HfCu4Ag [F-43m] | DFT-r2SCAN | EFG tensor eigenvalue V_zz for Hf 0.00 ×10²¹ V/m² | EFG tensor eigenvalue V_zz for Cu -5.38 ×10²¹ V/m² | quadrupole asymmetry parameter for copper 0.00 | size of the Cu NMR quadrupolar coupling C_Q 28.6 MHz | highest nuclear quadrupole resonance frequency of copper 14.3 MHz | EFG tensor eigenvalue V_zz for Ag 0.00 ×10²¹ V/m²
Rb2PbSbH [P2_1/m] | r2SCAN+rVV10 | EFG tensor eigenvalue V_zz for H -0.042 ×10²¹ V/m² | quadrupole asymmetry parameter for hydrogen 0.95 | size of the H NMR quadrupolar coupling C_Q 0.0029 MHz | highest nuclear quadrupole resonance frequency of hydrogen 0.0029 MHz
SrMgPt2Al2 [P-3m1] | DFT-r2SCAN | EFG tensor eigenvalue V_zz for Sr -5.54 ×10²¹ V/m² | quadrupole asymmetry parameter for strontium 0.00 | size of the Sr NMR quadrupolar coupling C_Q 40.8 MHz | highest nuclear quadrupole resonance frequency of strontium 6.81 MHz | EFG tensor eigenvalue V_zz for Mg 0.95 ×10²¹ V/m² | quadrupole asymmetry parameter for magnesium 0.00
Rh4AuGa3 [P4/mmm] | DFT-r2SCAN | EFG tensor eigenvalue V_zz for Rh -3.55 ×10²¹ V/m² | quadrupole asymmetry parameter for rhodium 0.61
Ba6AsSe2Br3 [C2/m] | r2SCAN+rVV10 | EFG tensor eigenvalue V_zz for As 2.07 ×10²¹ V/m² | quadrupole asymmetry parameter for arsenic 0.06 | size of the As NMR quadrupolar coupling C_Q 15.6 MHz | highest nuclear quadrupole resonance frequency of arsenic 7.78 MHz | EFG tensor eigenvalue V_zz for Se 2.20 ×10²¹ V/m² | quadrupole asymmetry parameter for selenium 0.01
Cs5FeO4 [P2_1/c] | r2SCAN+U+rVV10 | EFG tensor eigenvalue V_zz for Fe -1.65 ×10²¹ V/m² | quadrupole asymmetry parameter for iron 0.58
Co2GaAl [P4/mmm] | DFT-r2SCAN | EFG tensor eigenvalue V_zz for Co -1.25 ×10²¹ V/m² | quadrupole asymmetry parameter for cobalt 0.00 | size of the Co NMR quadrupolar coupling C_Q 12.7 MHz | highest nuclear quadrupole resonance frequency of cobalt 2.72 MHz | EFG tensor eigenvalue V_zz for Ga -0.45 ×10²¹ V/m² | quadrupole asymmetry parameter for gallium 0.00
Cs2CeI4Br2 [C2/m] | r2SCAN+rVV10 | EFG tensor eigenvalue V_zz for Cs -1.46 ×10²¹ V/m² | quadrupole asymmetry parameter for cesium 0.25 | size of the Cs NMR quadrupolar coupling C_Q 0.121 MHz | highest nuclear quadrupole resonance frequency of cesium 0.026 MHz | EFG tensor eigenvalue V_zz for Ce -6.89 ×10²¹ V/m² | quadrupole asymmetry parameter for cerium 0.29
Zr4In2CN [P-3m1] | DFT-r2SCAN | EFG tensor eigenvalue V_zz for N -0.46 ×10²¹ V/m² | quadrupole asymmetry parameter for nitrogen 0.00 | size of the N NMR quadrupolar coupling C_Q 0.226 MHz | highest nuclear quadrupole resonance frequency of nitrogen 0.170 MHz
Ag2PdP2O7 [C2/c] | DFT-r2SCAN | EFG tensor eigenvalue V_zz for Ag 7.80 ×10²¹ V/m² | quadrupole asymmetry parameter for silver 0.80 | EFG tensor eigenvalue V_zz for P 5.24 ×10²¹ V/m² | quadrupole asymmetry parameter for phosphorus 0.47
Rb2NaRuF6 [Fm-3m] | DFT-r2SCAN | EFG tensor eigenvalue V_zz for F 11.7 ×10²¹ V/m² | quadrupole asymmetry parameter for fluorine 0.00
CrRhSe4 [C2/m] | r2SCAN+rVV10 | EFG tensor eigenvalue V_zz for Cr 1.21 ×10²¹ V/m² | quadrupole asymmetry parameter for chromium 0.51 | size of the Cr NMR quadrupolar coupling C_Q 4.37 MHz | highest nuclear quadrupole resonance frequency of chromium 2.28 MHz | EFG tensor eigenvalue V_zz for Rh -1.33 ×10²¹ V/m² | quadrupole asymmetry parameter for rhodium 0.98